{"formula": "Hf7Zr8OsO32", "sg": "P1", "xc": "HSE06 hybrid DFT", "computed bandgap energy [eV]": 2.12}
{"formula": "Fe13Ge2", "sg": "C2/m", "case": "(71-1) surface", "xc": "r2SCAN meta-GGA", "surface energy σ [J/m²]": 2.19}
{"formula": "ScAsTe", "sg": "P4/nmm", "xc": "r2SCAN+rVV10, harmonic", "frequency of the lowest-lying optic mode at the Brillouin-zone centre (r²SCAN, imaginary taken as negative) [cm⁻¹]": 72, "highest zone-centre mode frequency from r²SCAN, neglecting LO–TO splitting [cm⁻¹]": 225, "minimum r2SCAN phonon frequency at cell-doubling zone-boundary points (negative if imaginary) [cm⁻¹]": 44, "largest-magnitude imaginary frequency in the r2SCAN phonon spectrum (shown as negative, 0 if none) [cm⁻¹]": 0, "highest phonon frequency calculated with r2SCAN [cm⁻¹]": 240, "average phonon frequency ⟨ω⟩ calculated with r2SCAN [cm⁻¹]": 146}
{"formula": "Ba3FeN3", "sg": "P6_3/m", "xc": "r2SCAN meta-GGA", "formation energy per atom [eV atom⁻¹]": -0.74}